crystal & case & method & remark & surface segregation energy of a substitutional solute from bulk CoSi2 onto the CoSi2 fracture surface (< 0 when bound) [eV] \\
\hline
CoSi2(111) (Si-terminated)/3C-SiC(111) (Si-terminated) CSL interface with Cu in place of Co & one solute atom per 1.10 nm², matched at 9:13 surface cells, rotated by 13.9°, SiC strained by 1.5% and 1.5% & r2SCAN meta-GGA & not checked against measurements; an idealized interface, with no sites tried inside the SiC & -0.63 \\